Computed values

Crystal	Space group	Case	Theory	G0W0 electron lifetime at 2 eV [fs]	λ_IMFP of electrons at an energy of 2 eV (G0W0) [nm]	Inelastic lifetime τ of 2 eV holes in the G0W0 approximation [fs]	Hole IMFP at 2 eV (G0W0) [nm]	λ_IMFP of electrons at an energy of 5 eV (G0W0) [nm]
Ta4WRu	#65	start: r²SCAN	G0W0@r²SCAN	13.2	5.6	7.9	2.4	0.9
AlGe2	Pmma	start: r²SCAN	G0W0@r²SCAN	17.3	11.2	12.8	7.5	2.5